DFT results

HSEsol run on rutile GeO₂ (P4₂/mnm, no. 136), Al substituting for Ge adjacent to Si substituting for Ge (AlGe–SiGe), minimum-energy configuration at every charge state (remark: the supercell may bias an open shell's anisotropy; not checked against measurements) finished: formation energy sensitivity to equibiaxial tensile strain in the (001) plane for the defect with charge 0, ∂E_form/∂ε = 53 meV/%, dE_f/dε (uniaxial stress ∥ [100], tensile ε > 0, q = 0) = 14 meV/%
HSEsol run on CaF₂ (Fm-3m, no. 225), Y substituting for Ca adjacent to a vacancy on the Ca sublattice (YCa–VCa), minimum-energy configuration at every charge state (remark: the supercell may bias an open shell's anisotropy; not checked against measurements) finished: (dE_f/dε_∥)_min over orientations, (001) biaxial strain, tension positive, q = 0 = -101 meV/%, maximum dE_f/dε over defect orientations for biaxial tensile strain in the (001) plane, charge state 0 = -18 meV/%, rate of change of the formation energy with uniaxial-stress tensile strain along [110], q = 0, lowest value over orientations = -28 meV/%, strain sensitivity of the defect formation energy under [110] uniaxial tensile stress, signed maximum over orientations (q = 0) = -3 meV/%
HSE06 hybrid DFT run on beta-Ga2O3 (C2/m), Fe on Ga's site next to S on O's site, in its lowest form at each charge (remark: the supercell may bias an open shell's anisotropy; not checked against measurements) finished: dE_f/dε_∥ ((001) biaxial strain, tension positive, charge state -1, EF = E_VBM) = -177 meV/%, formation energy strain slope, uniaxial tension ∥ [100], q = -1, EF − E_VBM = 0 = -14 meV/%
DD-r2SCAN run on rutile SnO₂ (P4₂/mnm, no. 136), Au substituting for Sn (AuSn), minimum-energy configuration at every charge state (remark: the spin is unsure; the supercell may bias an open shell's anisotropy; not checked against measurements) finished: dE_f/dε_∥ ((001) biaxial strain, tension positive, charge state -1, EF = E_VBM) = -76 meV/%, formation energy strain slope, uniaxial tension ∥ [100], q = -1, EF − E_VBM = 0 = -15 meV/%
HSE06 hybrid DFT run on rhombohedral LaAlO₃, vanadium substituting for Al, minimum-energy configuration at every charge state (remark: rough, as the host's stress is far from linear; the supercell may bias an open shell's anisotropy; not checked against measurements) finished: dE_f/dε_∥ ((001) biaxial strain, tension positive, charge state +1, EF = E_VBM) = -68 meV/%, lowest slope of formation energy vs. tensile strain among defect orientations, uniaxial stress along [100], charge +1, Fermi level at the valence band maximum = -19 meV/%, upper limit over orientations of the formation energy vs. tensile strain slope, uniaxial stress along [100], charge +1, Fermi energy at the valence band edge = -12 meV/%
DD-r2SCAN run on alpha-quartz SiO₂, C substituting for Si adjacent to a K interstitial defect (C_Si–Kᵢ), minimum-energy configuration at every charge state (remark: the supercell may bias an open shell's anisotropy; not checked against measurements) finished: formation energy sensitivity to equibiaxial tensile strain in the (001) plane for the defect with charge 0, ∂E_form/∂ε = -177 meV/%, rate of change of the formation energy with uniaxial-stress tensile strain along [100], q = 0, lowest value over orientations = -92 meV/%, strain sensitivity of the defect formation energy under [100] uniaxial tensile stress, signed maximum over orientations (q = 0) = -65 meV/%
DD-r2SCAN run on ZrSiO4 (I41/amd), F on O's site next to Y on Zr's site, in its lowest form at each charge (remark: the supercell may bias an open shell's anisotropy; not checked against measurements) finished: dE_f/dε_∥ ((001) biaxial strain, tension positive, charge state +1, EF = E_VBM) = -195 meV/%, lowest slope of formation energy vs. tensile strain among defect orientations, uniaxial stress along [100], charge +1, Fermi level at the valence band maximum = -102 meV/%, upper limit over orientations of the formation energy vs. tensile strain slope, uniaxial stress along [100], charge +1, Fermi energy at the valence band edge = -84 meV/%
DD-r2SCAN run on monoclinic ZrO₂ (P2₁/c, no. 14), Sr substituting for Zr adjacent to Ti substituting for Zr (SrZr–TiZr), minimum-energy configuration at every charge state (remark: the pair may not be bound; the supercell may bias an open shell's anisotropy; not checked against measurements) finished: dE_f/dε_∥ ((001) biaxial strain, tension positive, charge state -3, EF = E_VBM) = -283 meV/%, formation energy strain slope, uniaxial tension ∥ [100], q = -3, EF − E_VBM = 0 = -198 meV/%
HSE06 hybrid DFT run on sinoite (Si₂N₂O), B substituting for Si adjacent to a N-on-O antisite defect (BSi–NO), minimum-energy configuration at every charge state (remark: the supercell may bias an open shell's anisotropy; not checked against measurements) finished: formation energy sensitivity to equibiaxial tensile strain in the (001) plane for the defect with charge 0, ∂E_form/∂ε = 82 meV/%, dE_f/dε (uniaxial stress ∥ [100], tensile ε > 0, q = 0) = 31 meV/%
DD-r2SCAN run on cubic Y2O3 (Ia-3), Ti on Y's site, in its lowest form at each charge (remark: the supercell may bias an open shell's anisotropy; not checked against measurements) finished: formation energy sensitivity to equibiaxial tensile strain in the (001) plane for the defect with charge 0, ∂E_form/∂ε = 103 meV/%, rate of change of the formation energy with uniaxial-stress tensile strain along [110], q = 0, lowest value over orientations = 38 meV/%, strain sensitivity of the defect formation energy under [110] uniaxial tensile stress, signed maximum over orientations (q = 0) = 46 meV/%
r2SCAN meta-GGA run on HfO2 (Pca21), N on O's site next to N on O's site, in its lowest form at each charge (remark: the supercell may bias an open shell's anisotropy; not checked against measurements) finished: dE_f/dε_∥ ((001) biaxial strain, tension positive, charge state +1, EF = E_VBM) = -62 meV/%, formation energy strain slope, uniaxial tension ∥ [100], q = +1, EF − E_VBM = 0 = 22 meV/%
HSE06 hybrid DFT run on alpha-Al₂O₃ (R-3c, no. 167), Ge substituting for Al adjacent to La substituting for Al (GeAl–LaAl), minimum-energy configuration at every charge state (remark: the supercell may bias an open shell's anisotropy; not checked against measurements) finished: dE_f/dε_∥ ((001) biaxial strain, tension positive, charge state +2, EF = E_VBM) = -444 meV/%, lowest slope of formation energy vs. tensile strain among defect orientations, uniaxial stress along [100], charge +2, Fermi level at the valence band maximum = -188 meV/%, upper limit over orientations of the formation energy vs. tensile strain slope, uniaxial stress along [100], charge +2, Fermi energy at the valence band edge = -133 meV/%
r2SCAN meta-GGA run on HfZrO₄ (Pc, no. 7), N substituting for O adjacent to W substituting for Hf (NO–WHf), chemically ordered alloy, most stable configuration at every charge state (remark: the supercell may bias an open shell's anisotropy; not checked against measurements) finished: dE_f/dε_∥ ((001) biaxial strain, tension positive, charge state -1, EF = E_VBM) = 11 meV/%, formation energy strain slope, uniaxial tension ∥ [100], q = -1, EF − E_VBM = 0 = 34 meV/%
r2SCAN meta-GGA run on HfSiO₄ (I4₁/amd, no. 141), Ti substituting for Hf adjacent to a vacancy on the Si sublattice (TiHf–VSi), minimum-energy configuration at every charge state (remark: the supercell may bias an open shell's anisotropy; not checked against measurements) finished: dE_f/dε_∥ ((001) biaxial strain, tension positive, charge state -3, EF = E_VBM) = -47 meV/%, lowest slope of formation energy vs. tensile strain among defect orientations, uniaxial stress along [100], charge -3, Fermi level at the valence band maximum = -26 meV/%, upper limit over orientations of the formation energy vs. tensile strain slope, uniaxial stress along [100], charge -3, Fermi energy at the valence band edge = -19 meV/%
DD-r2SCAN run on cubic In₂O₃, Al substituting for In adjacent to Mo substituting for In (AlIn–MoIn), minimum-energy configuration at every charge state (remark: the supercell may bias an open shell's anisotropy; not checked against measurements) finished: minimum dE_f/dε over defect orientations for biaxial tensile strain in the (001) plane, q = +2, EF at the VBM = 87 meV/%, biaxial strain coefficient of the defect formation energy ((001) plane, tensile positive), highest value over all orientations, charge state +2, Fermi energy at the valence-band edge = 166 meV/%, lowest slope of formation energy vs. tensile strain among defect orientations, uniaxial stress along [110], charge +2, Fermi level at the valence band maximum = 17 meV/%, upper limit over orientations of the formation energy vs. tensile strain slope, uniaxial stress along [110], charge +2, Fermi energy at the valence band edge = 90 meV/%